First-principles data

We ran DFT-HSE06 on NaCdI3 in R-3 and found that its electron effective mass is 0.28 m_e.